Computed values

H_i near the a-HfO2/a-Al2O3 interface (2.3 Å inside a-HfO2 from interface 2, coordinated by 1 O (q = +1) or 2 Hf (q = -1)) was studied in HSE06 (remark: one site in one model; the H stays a proton, with its electrons on the stack's own atoms; this method missed its lab check), where its isotropic 177Hf hyperfine splitting constant of the atom bearing the most spin density, in the 0 charge state equals 549.2 MHz.
interstitial-type H defect near the interface of an orthorhombic HfO2(100) layer on non-crystalline SiO2 (0.8 Å inside a-SiO2 from interface 2, coordinated by 1 O (q = +1) or 2 Hf (q = -1)) was studied in HSE06 (remark: one site in one model; the H stays a proton, with its electrons on the stack's own atoms; this method missed its lab check), where its isotropic 177Hf hyperfine splitting constant of the atom bearing the most spin density, in the 0 charge state equals 267.3 MHz.